{"formula": "δ-AuSn", "case": "(0001)-plane biaxial strain: -2%", "xc": "HSEsol", "electronic DOS in a window of about ±0.2 eV centered on the Fermi energy [states/eV per atom]": 0.300, "average vF [10⁵ m/s]": 12.77}
{"formula": "cadmium diphosphide (CdP2)", "sg": "No. 33", "case": "at 4 GPa", "xc": "vdW-DF-cx", "me* [m0]": 0.48}
{"formula": "In4BP5", "sg": "I-4m2", "xc": "GGA-PBEsol", "computed E_gap [eV]": 0.17}
{"formula": "TiNiGe", "sg": "No. 189", "case": "(10-10)-plane biaxial strain: -1.6%", "xc": "LDA", "electronic DOS in a window of about ±0.2 eV centered on the Fermi energy [states/eV per atom]": 0.644}
{"formula": "CsCl-type cesium bromide", "case": "-2.4% equibiaxial strain in (110), other strain components zero", "xc": "vdW-DF2", "computed E_gap [eV]": 4.26, "expt.": "unstrained CsBr (Pm-3m): band gap = 7.3 eV"}
{"formula": "NiSiP2", "sg": "No. 115", "case": "(001)-plane biaxial strain: +1%", "xc": "MS2", "electronic DOS in a window of about ±0.2 eV centered on the Fermi energy [states/eV per atom]": 0.425, "average vF [10⁵ m/s]": 4.899}
{"formula": "Sc3GaO", "sg": "C2/c", "xc": "GGA-PBEsol", "atomic volume [A^3/atom]": 17.4}
{"formula": "Hf4TaNbSe6Te6", "sg": "P1", "xc": "PET-OMat-S (machine-learned potential)", "remark": "doubtful: it includes the strain energy of another functional's geometry", "formation energy from the elements [eV per atom]": -0.89}
{"formula": "VMnCoGe", "sg": "P4mm", "xc": "TM", "formation energy from the elements [eV per atom]": -0.28}
{"formula": "InScN2", "sg": "No. 164", "case": "P-3m1 configuration, 25% heteroatomic pairs", "xc": "r²SCAN", "formation energy from the elements [eV per atom]": -1.05}
{"formula": "ScBiH2ClI3", "sg": "P3m1", "case": "on the lattice of YScH2ClI3", "xc": "HSE06+D3", "average nearest-neighbor distance [Å]": 2.600, "avg. NN distance at the Bi site (3 neighbors) [Å]": 2.207}
{"formula": "CaMnPH", "sg": "No. 186", "xc": "AM05", "remark": "not the ground state", "computed E_gap [eV]": 0.00}
{"formula": "Mn2B3", "sg": "No. 194", "xc": "HISS", "remark": "without LO-TO splitting", "highest phonon wavenumber at q = 0 (without LO–TO splitting) [cm⁻¹]": 896}
{"formula": "TlInF6", "sg": "R-3", "xc": "HSE", "atomic volume [A^3/atom]": 16.9}
{"formula": "Ga4Al3N4As3", "sg": "No. 44", "xc": "HSEsol+SOC", "computed E_gap [eV]": 0.00}
{"formula": "Mg2Ge3ZnO6", "sg": "Pm", "xc": "LDA", "me* [m0]": 0.56}